Computed values

the reaction RuCl4(g) + 2 SiH4(g) → Ru(s) + 2 SiCl2(g) + 4 H2(g); rev-vdW-DF2 (remark: this method missed its lab check, putting depositions too far uphill); ΔE$_{elec}$ of reaction -2.32 eV; reaction Gibbs energy at 200 °C with all gaseous species at partial pressures of 1 bar -4.28 eV; reaction Gibbs energy at 300 °C with all gaseous species at partial pressures of 1 bar -4.65 eV; reaction Gibbs energy at 400 °C with all gaseous species at partial pressures of 1 bar -5.03 eV
C–N bond cleavage in chemisorbed CN, leaving C and N adatoms on Mo(110); rev-vdW-DF2 (remark: not checked against measurements); ΔE$_r$ (each adsorbed species calculated separately) -0.51 eV
β-Si$_3$N$_4$(0001) surface with 6.0 NH$_2$ and 6.0 NH groups per nm², surface Si atom (bonded to 3 N, and to O of the adsorbate; 1.4 Å below the adsorbate-free surface's top heavy atom) beside reacted MeCHO (turned into C2H6NO (with NH2 from the slab, on Si)), adsorbate coverage of 0.67 per nm²; r2SCAN+rVV10 (remark: other products may be lower); distance from Si to its nearest bonded N neighbour 1.71 Å; largest bonded Si–N distance 1.73 Å; Si(surface)-O(adsorbate) bond distance 1.65 Å
diamond cubic Si (Fd$\bar{3}$m), S$_{\mathrm{Si}}$-N$_{\mathrm{Si}}$ pair, charge +1, C3v symmetry, atom: the defect's N, with 3 Si as neighbours; r2SCAN; highest single-atom vibrational wavenumber with all other atoms frozen 616 1/cm; Einstein-oscillator wavenumber ν̃_E for one atom vibrating along its second-stiffest axis in an otherwise rigid lattice 611 1/cm; lowest vibrational wavenumber from the single-atom partial Hessian (all other atoms frozen) 350 1/cm
gaseous SiF2(OSiH3), name: difluoro(siloxo)silicon; ωB97M-V//ωB97X-D3(BJ); change in cation energy upon geometry optimization from the neutral structure -1.75 eV; energy change of the anion on relaxation from the neutral geometry -0.90 eV
12-cation-layer unsupported (110) slab of anatase TiO$_2$ (space group I41/amd), double-sided H$_2$O adsorption, 1 per side per 25 Å² cell; r2SCAN+rVV10 (remark: not checked against measurements); avg. M–OH bond length (surface OH, bound to 2 cations) 2.00 Å; average Bader charge per surface OH group with 2 cation neighbors -0.61 e
gaseous P(SH), name: (sulfanyl)phosphorus; B2GP-PLYP-D3(BJ)//ωB97X-D3(BJ) (remark: the singlet is spin-contaminated, so the true gap may differ much; a ground state's spin is unsure); electronic energy of the singlet state with respect to the triplet state 0.17 eV
gaseous ReO2, name: rhenium dioxide; ωB97X-D3(BJ); vibrational wavenumber in the harmonic approximation (mode 1 out of 3, lowest first) 268 1/cm; vibrational wavenumber in the harmonic approximation (mode 2 out of 3, lowest first) 997 1/cm; vibrational wavenumber in the harmonic approximation (mode 3 out of 3, lowest first) 1065 1/cm
aqueous cleavage of the Si-H bond of Si(OSiH3)(SiH3)(OH)-H (a cluster model of silicon with oxygen) by HF2⁻, 3 additional explicit H₂O, etchant at 1 mol L⁻¹, associative reaction path; DLPNO-CCSD(T)/CBS//B3LYP-D4 plus ωB97M-V/SMD solvation (remark: this method missed its lab check); Gibbs energy of activation at 25 °C taken as the largest increase from the reactants or any preceding minimum 50.2 kJ mol⁻¹; log10 k (Eyring, per bond, k in s⁻¹, 25 °C, 1 M etchant) 4.0
amorphous 1:3:6 indium-gallium-zinc oxide, Ga atom (bonded to 4 O at 1.83 to 1.86 Å), pristine, quenched model 4; r2SCAN with semicore states (remark: such values missed their lab check; a learned potential made the glass); ⁷¹Ga C_Q 20.0 MHz
cubic BaAl$_2$ (Fd$\bar{3}$m), at the r2SCAN equilibrium geometry; LAK; ρλ at constant λ 15.1 ×10⁻¹⁶ Ω m²
m-HfO$_2$ (011) slab in vacuum (P21/c, 3 cation layers), before adsorption; one-shot HSE06 on r2SCAN+rVV10 orbitals and geometries (remark: not checked against measurements); γ$_{surf}$ (mean of both faces) 1.7 J/m2; relative energy ΔE referenced to monoclinic P21/c bulk 1323.2 meV per cation
one Mo atom on defect-free freestanding single-layer 1T-PtSe$_2$, at its final position after adsorption; r2SCAN+rVV10; Bader charge of Mo 0.69 e; distance of closest approach between Mo and Se atoms 2.62 Å; distance of closest approach between Mo and Pt atoms 2.94 Å
I loss from SiIN(C(CH$_3$)(NCH$_3$))(CH$_3$)* to give SiN(C(CH$_3$)(NCH$_3$))(CH$_3$)* + I* on the Co/Si-terminated (100) facet of CoSi; harmonic transition-state theory on RPBE//rev-vdW-DF2 (remark: an adsorbate has partly split; close to its periodic image, so may depend on the cell's size); log10 k$_f$(200 °C) in s⁻¹ 8.8; log10 k$_f$(300 °C) in s⁻¹ 9.5; log10 k$_f$(400 °C) in s⁻¹ 10.1
hexagonal La2O3 (P-3m1), interstitial N, in the lowest form on its migration path; PBEsol (remark: not checked against measurements); lowest eigenvalue of the elastic dipole tensor in charge state +3, with the Fermi level at the VBM (positive for lattice expansion) 7.3 eV; intermediate principal component of the defect elastic dipole in charge state +3, Fermi energy at the valence-band maximum, positive for a defect that expands the host 8.8 eV; largest principal value of the elastic dipole tensor in charge state +3 with the Fermi level at the VBM (positive for lattice expansion) 17.4 eV
surface decomposition of Si$_2$H$_6$* to SiH$_3$SiH$_2$* + H* on the Si termination of TiSi$_2$(111) in the C54 phase; RPBE//rev-vdW-DF2 (remark: the reactant is unbound in this method, so this means little); barrier height from the adsorbed reactant to the transition state 0.00 eV
strontium-doped HfO$_2$ in the polar Pca2_1 phase, Sr on 3.12% of cation sites with compensating V_O on 1.56% of O sites, at zero stress, single quasirandom Hf$_{31}$SrO$_{63}$ supercell without domain walls, tensor axes: 1 long axis, 3 along P (P = 0 in fluorite); LDA (remark: not checked against measurements); stiffness tensor element c$_{11}$ 408 GPa; stiffness tensor element c$_{22}$ 391 GPa; stiffness tensor element c$_{33}$ 384 GPa; stiffness tensor element c$_{23}$ 131 GPa; stiffness tensor element c$_{13}$ 131 GPa; stiffness tensor element c$_{12}$ 163 GPa
Cl_Si in NiSi(010) (Ni/Si-terminated, site depth 5.0 Å), c > a > b cell setting; rev-vdW-DF2 (remark: this method missed its lab check on pure metals); formation energy of substitutional Cl on the Si site relative to HCl(g) − 1/2 H$_2$(g) and Si(s) 2.96 eV
cubic OsSi (Pm$\bar{3}$m), randomly distributed Si_Os substitutional defects, 6.1 defects per 100 lattice sites, i.e. 12% of the Os sublattice; PBEsol (remark: many defects may have changed form on relaxing); smallest nearest-neighbour separation between osmium atoms 2.84 Å; minimum Os–Si nearest-neighbor distance 2.32 Å; smallest nearest-neighbour separation between silicon atoms 2.21 Å
regular O atom near the interface of amorphous Al2O3 on β-Ga2O3(-201), 5.0 Å into the amorphous Al2O3 from interface 1, total charge +1, reaction: O-H → H on another O, sought towards the channel's middle; HISS + transition-state theory with a kT/h prefactor (remark: one path at one site in one model; the products have a lower arrangement; not checked against measurements); zero-point-corrected log10 of the reverse reaction rate in s⁻¹ at 125 °C 6.9; zero-point-corrected log10 of the reverse reaction rate in s⁻¹ at 400 °C 9.6
amorphous In-Ga-Zn oxide (In:Ga:Zn = 2:1:1), O atom (bonded to 2 In and 1 Ga; 2.56 Å from the defect) at an O vacancy holding two H (charge 0; as two H on metals; the missing O was bonded to 1 In, 1 Ga and 2 Zn; nearest metals In at 1.9 Å, Ga at 2.0 Å, Zn at 2.1 Å, Zn at 2.2 Å and Zn at 3.6 Å); HSE06 on r2SCAN geometries (remark: such values missed their lab check; a learned potential made the glass; the sign means little, as η is near 1); ¹⁷O quadrupole coupling C_Q (eQV_zz/h) 4.14 MHz
corundum (Al$_2$O$_3$), W$_{\mathrm{i}}$, lowest-energy configuration for each charge state; HSE06 (remark: not checked against measurements); E(+1/+2) - E$_{VBM}$ 5.44 eV; rate of change with pressure of E$_T$ − E$_V$ for the (+2/+1) level -8 meV/GPa; pressure derivative of the (+2/+1) level depth below the conduction-band minimum 59 meV/GPa
thiophene adsorbed on W(110), with half a layer of O in threefold hollows (2×1), intact molecule, surface coverage 0.88 nm^-2; rev-vdW-DF2; length of the shortest adsorbate-to-surface S-W bond 2.77 Å
fcc iridium bicrystal with a Σ3 [1$\bar{1}$0] asymmetric tilt boundary joining (110) and (114) planes; PBEsol (remark: not checked against measurements); separation work 5.45 J/m2